Computed values

* a free-standing (101) film of 8 cation layers cut from polar orthorhombic (Pca21) HfO2, polar axis c, with 2 × (F⁻ added on the positive face and O replaced by F on the negative face) per 36 Å² cell: r2SCAN+rVV10 (remark: not checked against measurements) bulk energy difference ΔE, parent phase minus monoclinic (P21/c) phase 44.8 meV per cation
* free-standing Hf₀.₅Zr₀.₅O₂ slab (parent phase: polar orthorhombic Pca21, orientation: (111), cation layers: 3), P ∥ c, alternating Hf/Zr planes, unpassivated: LDA on r2SCAN+rVV10 geometries (remark: not checked against measurements) bulk energy difference ΔE, parent phase minus monoclinic (P21/c) phase 43.3 meV per cation, vacuum level of the positively polarized surface relative to the negatively polarized surface -0.80 eV
* a free-standing (011) film of 8 cation layers cut from polar orthorhombic (Pca21) ZrO2, polar axis c, with 1 × (O added as a peroxide) on each face per 38 Å² cell, faces named by its polarization as cut: one-shot HSE06 on r2SCAN+rVV10 orbitals and geometries (remark: not checked against measurements) bulk energy difference ΔE, parent phase minus monoclinic (P21/c) phase 62.4 meV per cation